Formula  Space group  Case  experiment  Theory  Result
Cu2AgRh  Pmm2, No. 25  -  -  DFT-PBEsol  Poisson's ratio (Voigt–Reuss–Hill average) 0.371; longitudinal acoustic velocity (polycrystalline average) 4.798 km/s; shear sound speed (polycrystalline) 2.174 km/s; θ_D from the mean sound velocity 307.3 K
GaOsMoLi  F-43m, No. 216  -  -  DFT-PBEsol  Poisson's ratio (Voigt–Reuss–Hill average) 0.317; longitudinal acoustic velocity (polycrystalline average) 5.361 km/s; shear sound speed (polycrystalline) 2.774 km/s; θ_D from the mean sound velocity 387.8 K
delta-NiIn  Pm-3m  -  -  PET-OMAD-S (machine-learned potential)  Poisson's ratio (Voigt–Reuss–Hill average) 0.360; longitudinal acoustic velocity (polycrystalline average) 4.285 km/s; shear sound speed (polycrystalline) 2.002 km/s; θ_D from the mean sound velocity 272.6 K
PdTa3  Pm-3n, No. 223  -  -  DFT-PBEsol  Poisson's ratio (Voigt–Reuss–Hill average) 0.314; longitudinal acoustic velocity (polycrystalline average) 4.687 km/s; shear sound speed (polycrystalline) 2.441 km/s; θ_D from the mean sound velocity 316.8 K
Ba3GaO  Pm-3m  -  -  DFT (LDA)  Poisson's ratio (Voigt–Reuss–Hill average) 0.296; longitudinal acoustic velocity (polycrystalline average) 3.481 km/s; shear sound speed (polycrystalline) 1.874 km/s; θ_D from the mean sound velocity 200.5 K
rock-salt BaO  Fm-3m  -  Poisson's ratio 0.282 (rock salt, 280 K, adiabatic, Hill average of single-crystal constants, ultrasonic pulse), longitudinal speed of sound 4.489 km/s (rock salt, 280 K, adiabatic, Hill average of single-crystal constants, ultrasonic pulse), transverse speed of sound 2.436 km/s (rock salt, single crystal, 298 K, Hill average from single-crystal constants, ultrasonic pulse), Debye temperature 297 K (rock salt, 296 K, from elastic constants, Hill average of single-crystal constants)  DFT-PBEsol  Poisson's ratio (Voigt–Reuss–Hill average) 0.292; longitudinal acoustic velocity (polycrystalline average) 4.563 km/s; shear sound speed (polycrystalline) 2.472 km/s; θ_D from the mean sound velocity 299.2 K
NbHfK2O6  Fm-3m, No. 225  -  -  DFT (r2SCAN)  Poisson's ratio (Voigt–Reuss–Hill average) 0.256; longitudinal acoustic velocity (polycrystalline average) 7.497 km/s; shear sound speed (polycrystalline) 4.293 km/s; θ_D from the mean sound velocity 597.3 K
Zr2AuZn  Pmm2  -  -  DFT-PBEsol  Poisson's ratio (Voigt–Reuss–Hill average) 0.392; longitudinal acoustic velocity (polycrystalline average) 4.014 km/s; shear sound speed (polycrystalline) 1.692 km/s; θ_D from the mean sound velocity 215.6 K
Cu7Ir  Fm-3m, No. 225  -  -  DFT-PBEsol  Poisson's ratio (Voigt–Reuss–Hill average) 0.354; longitudinal acoustic velocity (polycrystalline average) 4.954 km/s; shear sound speed (polycrystalline) 2.353 km/s; θ_D from the mean sound velocity 346.5 K
Sr8RuPt3  Pm-3m  -  -  HISS  Poisson's ratio (Voigt–Reuss–Hill average) 0.333; longitudinal acoustic velocity (polycrystalline average) 2.981 km/s; shear sound speed (polycrystalline) 1.493 km/s; θ_D from the mean sound velocity 154.4 K
Al4ZrHf  F-43m, No. 216  -  -  hybrid DFT (HSE06)  Poisson's ratio (Voigt–Reuss–Hill average) 0.173; longitudinal acoustic velocity (polycrystalline average) 6.579 km/s; shear sound speed (polycrystalline) 4.135 km/s; θ_D from the mean sound velocity 523.2 K
half-Heusler TiNiGe  F-43m  -  -  PET-OMAD-S (machine-learned potential)  Poisson's ratio (Voigt–Reuss–Hill average) 0.266; longitudinal acoustic velocity (polycrystalline average) 6.172 km/s; shear sound speed (polycrystalline) 3.485 km/s; θ_D from the mean sound velocity 472.4 K
V2Nb  Fd-3m, No. 227  -  -  DFT-PBEsol  Poisson's ratio (Voigt–Reuss–Hill average) 0.431; longitudinal acoustic velocity (polycrystalline average) 5.696 km/s; shear sound speed (polycrystalline) 1.981 km/s; θ_D from the mean sound velocity 273.5 K
Ga3GdO6  R3, No. 146  -  -  hybrid DFT (HSE06)  Poisson's ratio (Voigt–Reuss–Hill average) 0.323; longitudinal acoustic velocity (polycrystalline average) 6.274 km/s; shear sound speed (polycrystalline) 3.207 km/s; θ_D from the mean sound velocity 485.1 K
Ni4PdSc  F-43m, No. 216  -  -  SG4  Poisson's ratio (Voigt–Reuss–Hill average) 0.293; longitudinal acoustic velocity (polycrystalline average) 5.955 km/s; shear sound speed (polycrystalline) 3.220 km/s; θ_D from the mean sound velocity 461.7 K
CuPd2Mg  Fm-3m, No. 225  -  -  HISS+SOC  Poisson's ratio (Voigt–Reuss–Hill average) 0.290; longitudinal acoustic velocity (polycrystalline average) 4.840 km/s; shear sound speed (polycrystalline) 2.631 km/s; θ_D from the mean sound velocity 358.9 K
In2B2PSbAs2  Pm, No. 6  -  -  DFT-PBEsol  Poisson's ratio (Voigt–Reuss–Hill average) 0.422; empirically estimated Vickers hardness 1.869 GPa; longitudinal acoustic velocity (polycrystalline average) 4.030 km/s; shear sound speed (polycrystalline) 1.483 km/s; θ_D from the mean sound velocity 183.4 K
SnCuMgLi  F-43m, No. 216  -  -  HISS  Poisson's ratio (Voigt–Reuss–Hill average) 0.258; longitudinal acoustic velocity (polycrystalline average) 4.497 km/s; shear sound speed (polycrystalline) 2.569 km/s; θ_D from the mean sound velocity 332.7 K
zinc-blende aluminum arsenide  -  pressurized to 3 GPa  AlAs (F-43m) at ambient pressure: longitudinal speed of sound 5.7 km/s (approximate, derived from GaAs/AlAs superlattice line frequencies with elastic model, along growth axis, Raman folded acoustic phonons); AlAs (sphalerite, F-43m) at ambient pressure: Debye temperature 417 K; AlAs (zincblende, F-43m) at ambient pressure: Poisson's ratio 0.26  DFT-PBEsol  Poisson's ratio (Voigt–Reuss–Hill average) 0.299; longitudinal acoustic velocity (polycrystalline average) 5.984 km/s; shear sound speed (polycrystalline) 3.205 km/s; θ_D from the mean sound velocity 380.0 K
SnP2  Pa-3, No. 205  -  -  PET-OMAD-S (machine-learned potential)  Poisson's ratio (Voigt–Reuss–Hill average) 0.263; longitudinal acoustic velocity (polycrystalline average) 5.239 km/s; shear sound speed (polycrystalline) 2.973 km/s; θ_D from the mean sound velocity 357.7 K
Al2PtIr  Pmmm, No. 47  -  -  DFT-PBEsol  Poisson's ratio (Voigt–Reuss–Hill average) 0.325; longitudinal acoustic velocity (polycrystalline average) 5.090 km/s; shear sound speed (polycrystalline) 2.594 km/s; θ_D from the mean sound velocity 360.2 K
Na3SeO4H  P-43m, No. 215  -  -  DFT-PBEsol  Poisson's ratio (Voigt–Reuss–Hill average) 0.319; longitudinal acoustic velocity (polycrystalline average) 4.590 km/s; shear sound speed (polycrystalline) 2.368 km/s; θ_D from the mean sound velocity 325.1 K
ZnAuPdZr  F-43m, No. 216  -  -  DFT-PBEsol  Poisson's ratio (Voigt–Reuss–Hill average) 0.457; longitudinal acoustic velocity (polycrystalline average) 3.899 km/s; shear sound speed (polycrystalline) 1.096 km/s; θ_D from the mean sound velocity 145.6 K
Y3CdN  Pm-3m, No. 221  -  -  HSEsol  Poisson's ratio (Voigt–Reuss–Hill average) 0.194; longitudinal acoustic velocity (polycrystalline average) 5.586 km/s; shear sound speed (polycrystalline) 3.443 km/s; θ_D from the mean sound velocity 404.4 K
AlPtMoTi  Pmmm, No. 47  -  -  DFT-PBEsol  Poisson's ratio (Voigt–Reuss–Hill average) 0.330; longitudinal acoustic velocity (polycrystalline average) 5.436 km/s; shear sound speed (polycrystalline) 2.738 km/s; θ_D from the mean sound velocity 372.8 K
AlCuLa  Imm2, No. 44  -  -  DFT-PBEsol  Poisson's ratio (Voigt–Reuss–Hill average) 0.315; longitudinal acoustic velocity (polycrystalline average) 3.849 km/s; shear sound speed (polycrystalline) 2.000 km/s; θ_D from the mean sound velocity 242.1 K
Cu2LaBaAs2  P-3m1, No. 164  -  -  DFT-PBEsol  Poisson's ratio (Voigt–Reuss–Hill average) 0.251; longitudinal acoustic velocity (polycrystalline average) 4.460 km/s; shear sound speed (polycrystalline) 2.572 km/s; θ_D from the mean sound velocity 301.6 K
Nb6RuAu  Pm-3  -  -  HSE03  Poisson's ratio (Voigt–Reuss–Hill average) 0.314; longitudinal acoustic velocity (polycrystalline average) 5.734 km/s; shear sound speed (polycrystalline) 2.988 km/s; θ_D from the mean sound velocity 385.9 K
Ti4BN3  Pm-3m, No. 221  -  -  DFT-PBEsol  Poisson's ratio (Voigt–Reuss–Hill average) 0.219; longitudinal acoustic velocity (polycrystalline average) 9.957 km/s; shear sound speed (polycrystalline) 5.975 km/s; θ_D from the mean sound velocity 924.0 K
Hf3In  Pm-3n  -  -  DFT-PBEsol  Poisson's ratio (Voigt–Reuss–Hill average) 0.275; longitudinal acoustic velocity (polycrystalline average) 3.919 km/s; shear sound speed (polycrystalline) 2.183 km/s; θ_D from the mean sound velocity 262.4 K
AgBa2  Amm2, No. 38  -  -  DFT-PBEsol  Poisson's ratio (Voigt–Reuss–Hill average) 0.294; longitudinal acoustic velocity (polycrystalline average) 2.436 km/s; shear sound speed (polycrystalline) 1.316 km/s; θ_D from the mean sound velocity 123.6 K
AgCdCaBa  Amm2, No. 38  -  -  DFT-PBEsol  Poisson's ratio (Voigt–Reuss–Hill average) 0.317; longitudinal acoustic velocity (polycrystalline average) 2.776 km/s; shear sound speed (polycrystalline) 1.438 km/s; θ_D from the mean sound velocity 150.8 K